Computed values

crystal  symmetry  case  theory  remark  result
AlN (wurtzite), Ga content 16.7% and Y content 16.7% of cation sites  -  stress-free, one quasi-random Al32Ga8Y8N48 cell, single domain  DFT-r2SCAN  the same calculation in r2SCAN+rVV10 missed its lab check  piezo coefficient d33 8.2 pm/V; piezo coefficient d31 -3.5 pm/V; piezo coefficient d15 -4.1 pm/V; effective piezoelectric coefficient d33,f of a clamped film along c 5.52 pm/V
Ru2Si  Pnma  suspended (100)-oriented film, 0.44 nm in thickness,, 10 atomic layers, both faces Ru-terminated and cut 0.18 Å above the next Si layer, 300 K, current along [010]  PBEsol + non-self-consistent spin-orbit coupling on rescaled r2SCAN geometries  not checked against measurements; functionals differ widely on its moments  conductance per unit width in the ballistic limit (Fermi energy shifted by -0.2 eV) 5.36 G₀/nm; conductance per unit width in the ballistic limit (Fermi energy shifted by -0.1 eV) 5.04 G₀/nm; conductance per unit width in the ballistic limit (Fermi energy shifted by +0.1 eV) 4.31 G₀/nm; conductance per unit width in the ballistic limit (Fermi energy shifted by +0.2 eV) 3.38 G₀/nm
gallium arsenide (GaAs)  F-43m  substitutional C on the As site at the As-core 30° Shockley partial, Burgers vector 1/6⟨112⟩, line along ⟨110⟩, glide plane (111), core structure: glide set, with its core atoms paired along the line, one defect per 16.0 Å of line  HSE06 on r2SCAN geometries  the same calculation in r2SCAN missed its lab check in Si; includes the potential of a charged line, which depends on the cell  defect–dislocation binding energy at EF = EV + 0.12 eV, positive for attraction 0.55 eV; defect–dislocation binding energy at EF = EV + 0.93 eV, positive for attraction 0.55 eV
hydroxylated α-cristobalite SiO2(101) (single silanols, 4.9 OH/nm²)  -  Cl atom (bonded to B) of intact adsorbed BCl3, coverage 0.61 per nm²  r2SCAN+rVV10  -  length of the Cl–B bond 1.81 Å; height above the topmost non-hydrogen atom of the adsorbate-free surface 2.3 Å
the reaction NH2* → NH* + H* on Si-terminated MnP-type RhSi(011) (axes b < a < c)  -  -  RPBE//rev-vdW-DF2  -  activation energy from the adsorbed reactant 2.00 eV
single adatom of Ru on Cu(111) with one quarter of its top-layer sites taken by Ga  -  -  transition-state theory on PBEsol with r2SCAN+rVV10's prefactor  not checked against measurements; the added element's arrangement is assumed; only a scale, as the barrier is under 3 kT  adatom hop rate per path along the easy diffusion direction at 250 °C 1.6e+11 s⁻¹; adatom hop rate per path along the easy diffusion direction at 400 °C 2.9e+11 s⁻¹
amorphous InGaZnO4  -  O atom (bonded to 1 In, 1 Ga and 2 Zn at 1.85 to 2.18 Å), defect-free, quenched sample 6  r2SCAN with semicore states  such values missed their lab check; a learned potential made the glass  ¹⁷O quadrupolar coupling constant C_Q -2.57 MHz
diamond cubic silicon  Fd-3m  H_i–Au_Si complex, charge +1, spin 1/2, about C1 symmetry, nucleus: H with 1 Si at 1.65 Å and 1 Au at 1.73 Å, part of the defect, 2.83 Å from the atom with the most spin  DD-PBE0 on HSE06 geometries  -  ¹H isotropic hyperfine coupling constant -11.6 MHz; ¹H dipolar hyperfine coupling T (A∥ = a_iso + 2T) 2.35 MHz; net unpaired spin inside the atomic Voronoi polyhedron 0.025 electrons
Al2O3 on (0001)-oriented SiC (4H polytype)  -  Al atom (bonded to 5 O at 1.79 to 2.15 Å; 2.0 Å into the amorphous Al2O3 from the interface at the Si face (0001) of 4H-SiC) in a stack  DFT-HSE06  one small model of the interface  ground-state intrinsic atomic orbital charge q_IAO of Al 1.34 e
amorphous SiO_x network with stoichiometry x = 1.5 (represented by Si44O66)  -  reaction Si-O + HF → Si-F + H-O of one molecule with one Si-O bond, at one 1.65 Å bond picked for a low transition state, with the attacked Si bonded to 3 O and 1 Si, and the leaving O to 2 Si at an angle of 136° to the bond  transition-state theory on r2SCAN+rVV10  not checked against measurements; the glass is a bond-switching model; the highest of 2 saddles; no tunnelling or back reaction  pre-exponential factor including the ZPE term at 25 °C (log10 of the value in s⁻¹) 12.2; log10 of the rate constant in s⁻¹ from the pre-reaction complex at 400 °C 6.3; common logarithm of the rate per bond in s⁻¹ at sorption equilibrium with 1 bar of gas at 400 °C 2.8; pre-exponential factor including the ZPE term at 400 °C (log10 of the value in s⁻¹) 11.8; log10 of the rate constant in s⁻¹ from the pre-reaction complex at 900 °C 8.5; common logarithm of the rate per bond in s⁻¹ at sorption equilibrium with 1 bar of gas at 900 °C 3.9
CHNH2(ads) → CHNH(ads) + H(ads) on NiSi(010) (Ni/Si termination, b < a < c)  -  -  RPBE//rev-vdW-DF2  -  activation energy from the adsorbed reactant 0.92 eV
polar orthorhombic (Pca21) ZrO2 with Al on 6.25% of the cation sites and W on 3.12% of the cation sites  -  stress-free, one quasi-random Zr29Al2WO64 cell  DFT-PBEsol  not checked against measurements  lattice constant a 5.279 Å; unit-cell edge b 5.021 Å; unit-cell edge c 5.056 Å
surface-fluorinated monoclinic HfO2(-111) (F coverage: 18.3 atoms/nm²)  -  reaction Hf* + 4 F* + 2 SiH4(g) → Hf vacancy + HfH2F2(g) + 2 SiH3F(g) at a top Hf atom (originally bonded to already come out onto the surface, 6.3 Å from its site, and has 6 F), in a rebuilt form of the surface, 1.31 nm² cell  HSE06-D3(BJ)//r2SCAN+rVV10  r2SCAN+rVV10 missed its lab check on which materials etch; the surface has many rebuilt forms, and lower ones may exist; the surface is metastable, as it has a lower form  overall reaction energy, normalised to the number of atoms removed 4.75 eV
bare ruthenium(0001)  -  reaction [C6H4N3]H* + Hf(NMe2)4 → [C6H4N3]Hf(NMe2)3* + HNMe2 (Hf(NMe2)4 = tetrakis(dimethylamido)hafnium) at a full inhibitor layer of benzotriazole (bound by benzotriazole → C6H5N3*; 1.9 per nm²), 1.57 nm² cell  r2SCAN+rVV10  not checked against measurements; a higher saddle may lie on the way  transition-state level, with the zero of energy at the separated reactants -0.93 eV; energy barrier with respect to the adsorbed state 0.47 eV
Lu2MgGe2  P4/mbm  r2SCAN structure  LAK + Boltzmann transport with a constant mean free path  not checked against measurements  [ρ(B) − ρ(0)]/ρ(0) (orbital, B ⊥ J, mean of three axes, Bλ = 100 T nm) 2.2 %; [ρ(B) − ρ(0)]/ρ(0) (orbital, B ⊥ J, mean of three axes, Bλ = 1000 T nm) 62 %; ordinary (orbital) longitudinal magnetoresistance averaged over three axes at a field–mean-free-path product of 100 T nm 1.1 %; ordinary (orbital) longitudinal magnetoresistance averaged over three axes at a field–mean-free-path product of 1000 T nm 19 %
antipolar Pbca-HfO2 with 6.25% of the host cations replaced by silicon  -  clamped to the polar phase's (001) plane at +2% biaxial strain, in its own lowest orientation, one quasi-random Hf30Si2O64 cell  r2SCAN+rVV10  not checked against measurements  calculated VBM–CBM gap (counting any defect levels) 4.5 eV
rutile-phase TiO2 with 1 substitutional Ge on the Ti sublattice per 8-formula-unit supercell  -  (110) film clamped to the lattice of SnO2, space group P1, the ideal rutile cell's axes a ≤ b  DFT-PBEsol  not checked against measurements; for one orientation of the dopants  a 4.577 Å; cell parameter along the b axis 4.579 Å; cell parameter along the c axis 3.211 Å; V_cell/Z 33.54 Å3; largest absolute difference between a cell angle and 90° 4.6 deg
wurtzite ZnO alloyed with Mg at 50% of cation sites, with Mg filling contiguous (0001) planes in turn  -  stress-free, Zn24Mg24O48 cell, uniform polarization reversal through the layered hexagonal structure  DFT-r2SCAN  the same calculation in r2SCAN+rVV10 missed its lab check; real films switch at far lower fields  ideal coercive field from the steepest point of the switching energy profile, forward 10.9 MV/cm; intrinsic coercive field for backward switching, from the steepest slope of the energy path 10.9 MV/cm
ReF6 adsorbed on hydroxylated α-Al2O3(0001), with 15.3 bridging OH per nm²  -  coverage 0.73 per nm², intact  r2SCAN+rVV10  a bond of the surface opens  Q_Bader(adsorbate), net -0.57 e; vacuum energy level shift on adsorption 1.88 eV; absolute net spin population of the adsorbate from Hirshfeld analysis 0.88 μB
centrosymmetric orthorhombic (Pbcn) Hf0.5Zr0.5O2 with Te dopants on 6.25% of the metal sites  -  stress-free, one quasi-random Hf15Zr15Te2O64 cell  DFT-PBEsol  not checked against measurements  short lattice constant of the pseudocubic cell 4.967 Å; second-longest pseudocubic lattice parameter 5.216 Å; maximum pseudocubic lattice parameter 5.699 Å
tungsten disilicide (WSi2)  I4/mmm  interstitial Mo (Mo_i) diffusion  RPBE on r2SCAN geometries  not checked against measurements; may not be converged with the cell's size  dissolution energy of Mo at the rate-limiting saddle point (reference: bulk molybdenum) 9.02 eV
Al-rich 1/2[1 -1 1](1 1 1) APB in CsCl-type NiAl  -  -  PBEsol + Landauer transport  the same calculation in r2SCAN missed its lab check on pure metals' clean boundaries  specific resistance 0.267 fΩ m²; R̄ 22.4 %; conductance per area from the Landauer formula 0.8402 ×10¹⁵ S/m²
gas-phase reaction H2O2 → H2 + O2  -  -  PBE0-D3(BJ)  not checked against measurements  heat of reaction, ΔH, at 298 K 117.3 kJ mol⁻¹; entropy change on reaction at a temperature of 298 K and a pressure of 1 bar 103 J/(mol K)
the gas-phase reaction SiHMe3 + H2O → SiHMe2(OH) + CH4  -  -  PBE0-D3(BJ)  -  absolute wavenumber of the transition state's imaginary normal mode 1050 1/cm; O-H distance of the breaking bond at the TS 1.112 Å; Si-C distance of the breaking bond at the TS 2.249 Å; d(C-H) of the forming bond in the transition state 1.494 Å; d(Si-O) of the forming bond in the transition state 1.912 Å
aluminum nitride (AlN)  P63mc  periodically ordered alloy containing 1 Mg_Al per 8 Al lattice sites, wurtzite structure, neutral Al7MgN8 cell of symmetry P3m1, in tension along [0001], other stresses relaxed  DFT-PBEsol  -  true stress in tension at 15% strain 36.6 GPa; true stress in tension at 15.6% strain 37.0 GPa; true stress in tension at 16.2% strain 36.6 GPa; true stress in tension at 16.6% strain 36.0 GPa; true stress in tension at 16.9% strain 37.6 GPa; true stress in tension at 17.5% strain 27.9 GPa
otherwise H-terminated Si(001)-(2×1)  -  reaction SnH4(g) → SnH3* + H* (dissociative adsorption; SnH3 goes to the Ge atom and H to the Si atom) at the two atoms of one dimer (bare Si and bare Ge), 2.36 nm² cell  HSE06-D3(BJ)//r2SCAN+rVV10  r2SCAN+rVV10 missed its lab check on barriers  activation energy with respect to the adsorbed reactant 0.11 eV; ΔE‡ measured from the infinitely separated reactants -0.70 eV; reverse barrier 1.92 eV; overall reaction barrier, maximum energy rise from any state to a subsequent state 0.11 eV
gas-phase reaction between MoOCl4 and SiH4 yielding the addition product MoH(SiH3O)Cl4  -  -  PW6B95-D3(BJ)//ωB97X-D3(BJ)  not checked against measurements; a species has a lower, rearranged form  reaction enthalpy ΔHr (298 K) -0.5 kJ mol⁻¹
HF2⁻ attack on SiHF2-H in water leading to Si–H cleavage  -  3 further explicit waters, etchant at 1 mol/L, associative path  r2SCAN-D4/SMD//B3LYP-D4  this method missed its lab check; in ωB97M-V/SMD it lies below a neighboring minimum, so is no barrier from that side  ΔG_TS2 (Si-F bond forming + H transfer, T = 25 °C, relative to the free reactants) 11.5 kJ mol⁻¹
4H-silicon carbide  P63mc  Ta_Si, on the quasi-cubic site of Si, net spin 1 μB at charge 0 and 2 μB at charge -1  DFT-HSE06  such values missed their lab check  Franck–Condon shift dFC in charge state 0, from the geometry of charge state -1 0.36 eV; Huang–Rhys S of the final charge state 0 after a vertical transition at the geometry of charge state -1 12; effective phonon energy at charge 0, 0/-1 configuration coordinate 24 meV; Franck–Condon shift dFC in charge state -1, from the geometry of charge state 0 0.33 eV; Huang–Rhys S of the final charge state -1 after a vertical transition at the geometry of charge state 0 11; effective phonon energy at charge -1, 0/-1 configuration coordinate 22 meV
[SnF3(OH)]2− in water  -  seesaw, singlet  ωB97M-V/SMD//B3LYP-D4 with no outer waters  -  WBI_min(Sn–F) 0.31; highest Wiberg bond index (WBI) between Sn and F 0.42; Sn–OH Wiberg bond index 0.56
CH3CH2OH(a) → CH2CH2OH(a) + H(a) on the Mo(110) surface with a preadsorbed bromine density of 5.3 atoms/nm²  -  1.12 nm² cell  RPBE//rev-vdW-DF2  -  ETS(covered) − ETS(clean), both relative to the gas phase 0.71 eV
GaN (wurtzite), Mg content 25% and Mo content 8.33% of cation sites  -  stress-free, one quasi-random Ga32Mg12Mo4N48 cell, single domain  DFT-HSE06  not checked against measurements  piezoelectric tensor element e33 0.93 C m⁻²; piezoelectric tensor element e31 -0.30 C m⁻²; piezoelectric tensor element e15 -0.21 C m⁻²; e31,f -0.60 C m⁻²